crystal & space group & case & expt. & method & remark & result \\
\hline
GePtO4 & P2/m & - & - & AM05 & - & wavenumber of the lowest-lying optical phonon at the Brillouin zone centre (negative if imaginary) 174.2 cm-1 \\
SrAgPt2Sn & I-4m2, #119 & - & - & GAM & - & wavenumber of the lowest-lying optical phonon at the Brillouin zone centre (negative if imaginary) 62.07 cm-1 \\
CsNdO2 & R-3m, #166 & at 8 GPa & - & SevenNet-0+D3(BJ) (machine-learned potential) & - & wavenumber of the lowest-lying optical phonon at the Brillouin zone centre (negative if imaginary) 66.64 cm-1 \\
Ga2Al4P3As3 & P3m1, #156 & - & - & GGA-PBEsol & - & wavenumber of the lowest-lying optical phonon at the Brillouin zone centre (negative if imaginary) 44.41 cm-1; direction-averaged lattice contribution to the thermal conductivity at room temperature 34.29 W/m·K; κL (⊥ c, 300 K) 40.07 W/m·K; orientation-averaged phonon thermal conductivity at room temperature for isotopically pure material 34.72 W/m·K \\
Ga3BiSe4Te2 & Cm, #8 & on the lattice of BiSb3Se4Te2 & - & rVV10 & - & wavenumber of the lowest-lying optical phonon at the Brillouin zone centre (negative if imaginary) 30.91 cm-1 \\
CaMgAsCl & R-3m, #166 & - & - & PET-OMAD-S+D3(BJ) (machine-learned potential) & doubtful: it relaxed to a cell whose proportions differ from the given one's by over 8% & wavenumber of the lowest-lying optical phonon at the Brillouin zone centre (negative if imaginary) 82.53 cm-1 \\
YAu2Al & Fm-3m, #225 & - & - & HSE & - & wavenumber of the lowest-lying optical phonon at the Brillouin zone centre (negative if imaginary) 62.19 cm-1 \\
hexagonal moly disilicide & - & +2.4% biaxial strain in the (10-10) plane, other dimensions held & - & BEEF-vdW & - & wavenumber of the lowest-lying optical phonon at the Brillouin zone centre (negative if imaginary) 186.0 cm-1 \\
o-hafnium(IV) oxide & Pca21, #29 & - & HfO2 (monoclinic, P21/c): thermal conductivity = 1.14 W/(m K) & GGA-PBEsol & - & wavenumber of the lowest-lying optical phonon at the Brillouin zone centre (negative if imaginary) 123.2 cm-1; direction-averaged lattice contribution to the thermal conductivity at room temperature 11.84 W/m·K; orientation-averaged phonon thermal conductivity at room temperature for isotopically pure material 11.87 W/m·K \\
BaGeTeO6 & P-6c2, #188 & - & - & vdW-DF2 & - & wavenumber of the lowest-lying optical phonon at the Brillouin zone centre (negative if imaginary) 54.13 cm-1 \\
aluminium orthovanadate (AlVO4) & F-43m, #216 & - & - & GGA-PBEsol & - & wavenumber of the lowest-lying optical phonon at the Brillouin zone centre (negative if imaginary) 25.94 cm-1; one-third of the trace of the high-frequency dielectric tensor 2.567; mean long-wavelength refractive index 1.602; birefringence n∥ − n⊥ relative to the optic axis 0.000 \\
Na2AgAuSe2 & P-6m2 & on the lattice of Na2AgAuTe2 & - & HSE & - & wavenumber of the lowest-lying optical phonon at the Brillouin zone centre (negative if imaginary) -83.55 cm-1 \\